DFT results

Calculations on zinc blende mercury selenide in No. 216 (under biaxial strain of +1.2% in the (111) plane) with PBEsol+D3(BJ)-ATM yield a strain energy E_s of 2.084 meV per atom and an average in-plane stress (σ_xx + σ_yy)/2 (tensile > 0) of 1.014 GPa.
Calculations on 2H-SnS2 in P-3m1 (+3% shear strain between [11-20] and [1-100]) with GW (G0W0@PBE) yield a theoretical bandgap of 1.93 eV. When SnS2 (P-3m1) is measured, the band gap is 2.2 eV (n-type).
Calculations on Mo1 N2 Ti1 in No. 25 with BLYP yield a DOS within ~0.2 eV of E_F of 0.095 states/eV per atom.
Calculations on ZnSe in P63mc (on the lattice of ZnS) with SevenNet-0 (machine-learned potential) yield a G_Hill of 15.42 GPa, a Hill Young's modulus E_H of 44.12 GPa, a C11 of 125.6 GPa, a C12 of 99.92 GPa, a C13 of 88.63 GPa and a C33 of 146.6 GPa. In experiments on unstrained ZnSe (F-43m), the shear modulus is 28.5 GPa (polycrystal). In experiments on unstrained ZnSe (cubic, F-43m), the Young's modulus is 67.2 GPa.
Calculations on ordered Ga₀.₇₅Al₀.₂₅P in No. 156 (+2% [0001] uniaxial strain) with WC yield a theoretical direct band gap of 1.587 eV.
With rigid-ion Morse (force field), we obtain for Ca2ZrTiO6 in P4mm a G_Hill of 82.50 GPa, a Hill Young's modulus E_H of 209.9 GPa, a Poisson's ratio ν_H in the Hill approximation of 0.272, a longitudinal wave velocity of the polycrystalline aggregate of 8.015 km s⁻¹, a v_t (polycrystal) of 4.483 km s⁻¹ and an elastic-constant Debye temperature T_D of 635.9 K.
With DFT-PBEsol, we obtain for MnCoAs in P4/nmm (-1% biaxial strain in the (001) plane) a magnetic moment per atom of 1.02 μ_B/atom.
With DFT-PBE, we obtain for Br3 Cs2 I3 S1 in No. 160 an atomic volume of 41.2 A^3/atom.
With DFT (LDA), we obtain for TaW2ReSe8 in Pmm2 a DOS within ~0.4 eV of E_F of 0.388 states/eV per atom.
With PET-OMAD-S (machine-learned potential), we obtain for N5 V1 W4 in No. 187 (under biaxial strain of -1.5% in the (0001) plane) an atomic volume of 9.6 A^3/atom.
With rigid-ion Morse (force field), we obtain for ZnSiO3 in C2/m (+1% uniaxial strain along [010]) (remark: doubtful: it relaxed to a cell whose proportions differ from the given one's by over 8%) a strain energy E_s of 0.586 meV per atom and a uniaxial tensile stress (negative in compression) of 1.742 GPa.
With MACE-MPA-0+D3(BJ) (machine-learned potential), we obtain for ordered Ga₀.₅Al₁.₅O₃ in No. 146 a formation energy per atom of -2.96 eV per atom.
With DFT-PBE, we obtain for AlTaO₄ (aluminum tantalate) in No. 65 (under biaxial strain of -1% in the (100) plane) a maximum first-shell Al–neighbour separation r_max of 1.941 Å and an out-of-plane strain normal to (100) of 0.195 %.
With rev-vdW-DF2, we obtain for Bi2 Ge1 In2 S7 in No. 164 an atomic volume of 23.6 A^3/atom.
With optB88-vdW, we obtain for Al1 Co1 Mn1 Si1 in No. 216 a bulk modulus K of 205 GPa.
With hybrid DFT (HSE06), we obtain for Bi1 Ge2 Sb1 Se5 in No. 160 (under biaxial strain of +1% in the (0001) plane) (remark: doubtful: the gap is so narrow that the bands may be crossed or inverted) a theoretical direct band gap of 0.180 eV.